Simulation summary

With HSE06, we obtain for the complex formed by the N vacancy and a Be-for-Ga substitution in α-GaN (net spin 1 μB at charge +1 and 0 μB at charge 0) (remark: one charge is never the lowest (negative U); such values missed their lab check) a Franck–Condon relaxation energy in charge state +1 after a vertical transition from charge state 0 of 0.88 eV, a Huang-Rhys parameter for charge state +1, from the relaxed geometry of charge state 0 of 36, an effective phonon energy at charge +1, +1/0 configuration coordinate of 22 meV, a Franck–Condon relaxation energy in charge state 0 after a vertical transition from charge state +1 of 0.99 eV, a Huang-Rhys parameter for charge state 0, from the relaxed geometry of charge state +1 of 36 and an effective phonon energy at charge 0, +1/0 configuration coordinate of 25 meV.
With r2SCAN, we obtain for the complex formed by interstitial H and a N-for-O substitution in bixbyite In₂O₃ (Ia3̄, no. 206) (net spin 1 μB at charge +1 and 0 μB at charge 0, in a metastable form at charge 0) (remark: one charge is never the lowest (negative U); such values missed their lab check) a Franck–Condon relaxation energy in charge state +1 after a vertical transition from charge state 0 of 0.76 eV, a Huang-Rhys parameter for charge state +1, from the relaxed geometry of charge state 0 of 23, an effective phonon energy at charge +1, +1/0 configuration coordinate of 28 meV, a Franck–Condon relaxation energy in charge state 0 after a vertical transition from charge state +1 of 0.94 eV, a Huang-Rhys parameter for charge state 0, from the relaxed geometry of charge state +1 of 24 and an effective phonon energy at charge 0, +1/0 configuration coordinate of 35 meV.